AuCoHf4 (P4/mmm)
functional: DFT (r2SCAN)
cobalt electric field gradient (Vzz): -1.55 ×10²¹ V/m²
cobalt electric field gradient (EFG) asymmetry parameter: 0.00
size of the Co NMR quadrupolar coupling CQ: 15.7 MHz
highest nuclear quadrupole resonance frequency of cobalt: 3.36 MHz

Li8NpO6 (R-3)
functional: DFT (r2SCAN)
magnetization M: 0.20 Bohr magnetons per atom

C5H5N3OS (P2_1/c)
functional: r²SCAN+rVV10
oxygen electric field gradient (Vzz): 14.6 ×10²¹ V/m²
oxygen electric field gradient (EFG) asymmetry parameter: 0.52
size of the O NMR quadrupolar coupling CQ: 9.01 MHz
highest nuclear quadrupole resonance frequency of oxygen: 2.58 MHz
sulfur electric field gradient (Vzz): -26.9 ×10²¹ V/m²
sulfur electric field gradient (EFG) asymmetry parameter: 0.67

K3MgH5 (I4/mcm)
functional: DFT (r2SCAN)
mean K Bader volume: 22.6 Å³
mean Mg Bader volume: 7.1 Å³
mean H Bader volume: 18.4 Å³

V2OF4 (C2/c)
functional: r²SCAN+U
magnetization M: 0.00 Bohr magnetons per atom

Sr7Ge3N2 (Cmmm)
functional: DFT (r2SCAN)
shortest Sr–N distance: 2.42 angstrom
shortest Ge–Ge bond length: 3.07 angstrom
shortest Sr–Ge distance: 3.31 angstrom

ordered Cs0.5Rb1.5ZnH4 (P-3m1)
functional: DFT (r2SCAN)
electron effective mass m*: 0.76 m₀

Na4Ac3PuS8 (R-3m)
functional: r²SCAN+rVV10
hull distance: 16 meV/atom
E_coh per atom: 4.82 eV per atom
calculated density: 5.07 g cm⁻³
spin-orbit-corrected formation energy per atom: -2.039 eV per atom